Compound  Space group  System  Theory  Remark  Electron affinity [eV]
BiSbSe2Te  R3m, No. 160  two-dimensional structure, 2-layer  HSE06@PBE  -  4.57
Zn3Hg2S4Se  Imm2, No. 44  (010)-oriented surface, 4.0 Å slab  HSE06  -  3.34
HfSSe  -  two-dimensional structure  LDA  doubtful  5.96
Sn3HfS8  -  two-dimensional structure  optB88-vdW  -  6.12
AsI3  P-31m  sheet, 2 layers  LDA  -  4.32
ZnCdPF  P-6m2, No. 187  (11-20)-oriented surface, 6.1 Å slab  LDA  -  4.71
W2Se3S  Cm, No. 8  two-dimensional structure, 1-layer-thick film  PBE+D3(BJ)  -  3.51
In2PSb  P3m1, No. 156  (11-20)-oriented surface, 8.7 Å slab  RPBE  -  3.51